- MeOH adsorbed on bare Si(100), with buckled dimers (p(2×2)), coverage 0.85 × 10¹⁴ cm⁻², molecular state: RPBE-D3//r2SCAN+rVV10 (remark: the same calculation in r2SCAN+rVV10 missed its lab check) adsorption energy (negative if bound) -0.84 eV
- gaseous SeH(NCO)⁺, doublet, cation of: hydrido(isocyanato)selenium: ωB97X-D3(BJ) Se–H distance 1.477 Å, Se–N distance 1.747 Å, H–Se–N interatomic angle 93 °
- gas-phase dissociation BCl3(PH3)⁺ (in loosely held pieces) → BCl3 + PH3⁺: ωB97M-V//ωB97X-D3(BJ) (remark: not checked against measurements; DFT may falsely share the charge between the ion's pieces) dissociation energy at 0 K 0.59 eV
- AuAl2 (space group Fm-3m): PBEsol on rescaled r2SCAN geometries ΔEf -0.46 eV per atom; vs measured: formation enthalpy = -30.2 kcal/mol (298 K)
- an O vacancy near the interface of amorphous Al2O3 on amorphous InGaZn4O7, 2.6 Å into the amorphous InGaZn4O7 from interface 2, total charge +2, reaction: H in the O vacancy + H on a nearby anion → the vacancy + H2: r2SCAN + transition-state theory with a kT/h prefactor (remark: one path at one site in one model; the reactants have a lower arrangement; not checked against measurements) log10(kf/s⁻¹) with zero-point energy correction at 125 °C 9.6, log10(kf/s⁻¹) with zero-point energy correction at 400 °C 11.2
- amorphous In-Zn oxide (In:Zn = 1:2), Zn atom (bonded to 5 O; to 4 O without the defect; 3.31 Å from the defect) at an O vacancy (charge +2; the missing O was bonded to 1 In and 3 Zn; nearest metals Zn at 2.0 Å, Zn at 2.2 Å, In at 2.4 Å, Zn at 2.7 Å and Zn at 3.3 Å): LAK on r2SCAN geometries (remark: such values missed their lab check; a learned potential made the glass; includes a lasting rearrangement of the glass) ⁶⁷Zn NQCC (C_Q) 20.2 MHz
- free-standing (110) film of 8 cation layers cut from zinc blende (F-43m) AlN, Miller indices referred to a 4.4 × 4.4 × 4.4 Å cell, clean surface: HSE06 on r2SCAN+rVV10 geometries (remark: this method missed its lab check; the k-mesh can miss a band edge) average bulk-referenced IP of the two surfaces 6.92 eV
- metathesis reaction WCl6 + AlI3 → WCl5I + AlClI2 in the gas phase: r2SCAN-D4//ωB97X-D3(BJ) (remark: not checked against measurements) Δ‡H at 298 K (singlet PES, referenced to separated reactants) 25.2 kJ/mol
- α-PbO2-type TiO2 with 1 Ca and 2 Ta both substituting for Ti per 8 formula units, lowest-energy configuration found, zero stress, space group C2: r2SCAN+rVV10 (remark: not checked against measurements; functionals give different forms of the α-PbO2-type cell; the α-PbO2-type cell's phonons weren't tested) length of the shortest cell axis 4.673 Å, middle lattice parameter 4.999 Å, maximum cell edge length, max(a, b, c) 5.607 Å, volume per formula unit 32.73 Å3, maximum atomic displacement from ideal positions 0.36 Å
- β-Si3N4, H_i–C_N, charge 0, Cs symmetry, local vibrational mode: the highest of 2, mainly a stretch of C-H: RPBE at r2SCAN's lattice mode frequency (harmonic) 2905 1/cm
- t-Te, O_Te center, optimal growth conditions for doping, O at -1.68 eV and Te at 0 eV on a chemical-potential scale where the pure elements are 0: r2SCAN+rVV10 with HSE06 band edges (remark: an unsure finite-size correction; not checked against measurements) defect formation energy ΔHD,q (q = 0, EF = EV) 1.57 eV, defect formation energy ΔHD,q (q = -1, EF = EV) 2.19 eV, defect formation energy ΔHD,q (q = -2, EF = EV) 2.49 eV, ΔHf (EF = E_VBM + Eg/2) 1.57 eV
- monoclinic ZrO2 (space group P2_1/c), Si_Zr center, charge -1, spin 1/2, about C1 symmetry, nucleus: O with 1 Si at 1.67 Å and 2 Zr at 2.12 to 2.20 Å, 1.67 Å from the atom with the most spin: r2SCAN on HSE06 geometries oxygen-17 quadrupole coupling constant (QCC) -2.70 MHz, ∫(ρ↑ − ρ↓) dV over the atom's Voronoi cell 0.054 electrons
- amorphous phase of In-Ga-Zn-O with 10:1:1 cation stoichiometry, O atom (bonded to 3 In and 1 Zn; 2.46 Å from the defect) at an O vacancy (charge 0; the missing O was bonded to 3 In; nearest metals In at 1.4 Å, In at 2.1 Å, In at 2.2 Å, In at 3.2 Å and In at 3.6 Å): r²SCAN (remark: such values missed their lab check; a learned potential made the glass) ¹⁷O C_Q 1.70 MHz, asymmetry parameter of the nuclear quadrupole interaction 0.40
- subsurface interstitial N under the Al-terminated Al3Ta(110) surface, 1.4 N atoms/nm², most stable site 2.15 to 4.3 Å deep: rev-vdW-DF2 (remark: this method missed its lab check on pure metals) formation energy of absorbed N from gas-phase NH3 with 3/2 H2(g) as by-product (negative means exothermic) 1.10 eV, energy relative to the adsorbed state N* 1.13 eV
- wurtzite AlN alloyed with Sc at 33.3% of the cation sites, (0001) layer under equibiaxial strain of 0%, one Al32Sc16N48 special quasi-random cell, domain-wall-free polarity inversion through the h-BN-like layered structure: r²SCAN (remark: the same calculation in r2SCAN+rVV10 missed its lab check; real films switch at far lower fields) forward-switching intrinsic Ec, from the steepest gradient of the energy–polarization path 23.3 MV/cm, intrinsic coercive field from the maximum slope of the switching path, backward 23.2 MV/cm
- amorphous HfO2 with 6.7 OH per nm², after replacing 6.7 OH per nm² by Cl, 1.20 nm² cell: r2SCAN+rVV10 (remark: a rebuilt layer, which a real surface needn't reach; one patch of a glass that a learned potential made) ⟨q_Bader⟩, added Cl, CN_Hf = 2 -0.67 e, mean length of the Cl-Hf bonds formed by added Cl with Hf coordination number 2 2.586 Å
- gaseous NiCl2(NCMe), name: (acetonitrile)dichloronickel: ωB97X-D3(BJ) vibrational zero-point energy 1.351 eV
- amorphous In-Zn oxide (In:Zn = 2:1), In atom (bonded to 5 O at 2.09 to 2.29 Å), defect-free, quenched sample 2: r²SCAN (remark: such values missed their lab check, which had only other elements; a learned potential made the glass) ¹¹⁵In NQCC (C_Q) -110 MHz, asymmetry parameter of the nuclear quadrupole interaction 0.34
- alpha-Al2O3 (space group R-3c), Cr_Al center, M_tot = 3 μ_B at q = 0, M_tot = 4 μ_B at q = -1: HISS (remark: the carrier changes its orbital on the way; such barriers missed their lab check, and real ones can be far lower) Marcus barrier for electron capture in charge state 0 0.27 eV
- gaseous GeMe3(SiCl3), name: trimethyl(trichlorosilyl)germane: ωB97M-V//ωB97X-D3(BJ) hole-orbital weight outside the occupied free-atom shells (vertical ionization) 4 %, √⟨r²⟩ of the orbital emptied upon vertical ionization 2.3 Å
- gaseous CuH(dmap), name: (1-dimethylamino-2-propoxo)hydridocopper: B2GP-PLYP-D3(BJ)//ωB97X-D3(BJ) (remark: not checked against measurements; the double hybrid and the other functionals disagree) vertical EA 1.84 eV, vertical photodetachment energy of the anion 2.96 eV
- perovskite (SrTiO3)_4 containing 1 substitutional Hf at Ti positions, epitaxial (001) film, 0% in-plane biaxial strain, P1 symmetry: DD-PBE0 on r2SCAN+rVV10 geometries (remark: not checked against measurements; for one orientation of the dopants) theoretical energy band gap 3.90 eV
- polar orthorhombic ZrO2 containing Si on 3.12% of cation sites and uncompensated V_O on 1.56% of O sites, fully relaxed (zero stress), one Zr31SiO63 SQS realization, single ferroelectric domain, Voigt axes 1 ∥ long lattice vector and 3 ∥ P counted from fluorite: r²SCAN (remark: not checked against measurements) stress-form piezoelectric constant (e33) -1.63 C m⁻², stress-form piezoelectric constant (e31) -1.72 C m⁻², stress-form piezoelectric constant (e32) -1.59 C m⁻², stress-form piezoelectric constant (e15) -0.32 C m⁻², stress-form piezoelectric constant (e24) 1.03 C m⁻²
- low-cristobalite SiO2 (101) facet carrying trimethylsilyloxy groups at 2.4/nm² and OH at 2.4/nm², C atom (in C5H10O2; bonded to 4 C) of reacted tBuCOOH (turned into C6H13O2 (with CH3 from the slab, on Si)), adsorbed at an areal density of 0.61/nm²: HSE06 ΔSCF on r2SCAN+rVV10 geometries (remark: not checked against measurements; one of several forms of this termination; other products may be lower) core-level C 1s binding-energy shift (relative to C bonded to 4 C in gaseous tBuCOOH) -1.12 eV
- clean tungsten (110) surface, HfCl4 adsorbed on a full inhibitor layer of butanal (bound by butanal → C4H7O* + ½ H2; 4.0 per nm²), less one molecule per cell,, in-plane cell area 1.48 nm², pressure of the gas 10 Pa: transition-state theory on optB88-vdW//r2SCAN+rVV10 (remark: not checked against measurements; with estimated vibrations) log10 of the equilibrium fractional coverage by the intact molecule at 250 °C, ignoring reactions 0.0
- CH2CCHC/Ru(0001) adsorption system: optB88-vdW//rev-vdW-DF2 (remark: the same calculation in rev-vdW-DF2 missed its lab check) formation energy relative to CH4(g) and H2(g) 3.48 eV
- hydrogen-free silicon oxycarbide glass with 9 atomic percent carbon (simulated as Si42C10O64), one triplet O2 molecule, at the bottleneck of one simulation cell, in a ring of 9 Si and 9 O, centered 2.45 Å from the nearest atom of the unperturbed glass, shortest O–O contact 2.53 Å: transition-state theory on r2SCAN+rVV10 (remark: not checked against measurements; the glass is a bond-switching model; the search can miss sites where the gas takes an electron or reacts; uncertain by an order of magnitude or more; a real film may be far more permeable) log10 of that cell's dilute-gas permeability in mol/(m s Pa) at 25 °C -17.4, log10 of that cell's dilute-gas permeability in mol/(m s Pa) at 200 °C -16.5, log10 of that cell's dilute-gas permeability in mol/(m s Pa) at 400 °C -16.0, log10 of that cell's dilute-gas permeability in mol/(m s Pa) at 900 °C -15.4
- removal of one neutral hydrogen atom from gaseous HfH2F2⁻ to leave HfHF2⁻: ωB97M-V//ωB97X-D3(BJ) (remark: not checked against measurements) dissociation energy at 0 K 2.92 eV
- Si0.5Ge0.5(100)-(2×1), with one H on each dimer atom, etch step (*Si)2Ge(OH)2 + H2O(g) → (*Si)Ge(OH)3 + *SiH (H2O breaking the Ge-Si back bond; once the site has reacted with 1 H2O), at the Ge that starts bonded to O at 1.79, O at 1.80, Si at 2.40 and Si at 2.41 Å, whose 2.41 Å bond breaks, 1.22 nm² cell: r2SCAN+rVV10 (remark: this method missed its lab check on barriers; one random arrangement of the alloy) reaction barrier measured from the adsorbed initial state 1.71 eV, ETS (relative to separated reactants) 1.19 eV, reverse barrier height 1.24 eV
- CHC adsorbed on Ir(111) precovered with 7.8 O per nm², 1.03 nm² cell: rev-vdW-DF2 d_min(C–Ir), adsorbate C to surface Ir 1.90 Å, C-C bond length of the adsorbed species 1.34 Å, d_C–H of the adsorbed species 1.09 Å
- 4H-SiC, Ni_Si center, 4H polytype, charge -2, spin 1, on the hexagonal site of Si, about C3v symmetry, nucleus: Ni with 4 C at 2.01 to 2.03 Å, part of the defect and with the most spin: DD-PBE0 on HSE06 geometries (remark: not checked against measurements) nuclear quadrupole coupling constant e²qQ/h of ⁶¹Ni -46.9 MHz
- gas-phase DEA reaction GeOI + e⁻ → GeO⁻ + I: PBE0-D3(BJ)//ωB97X-D3(BJ) (remark: not checked against measurements) thermodynamic energy threshold E_thr at 0 K 0.23 eV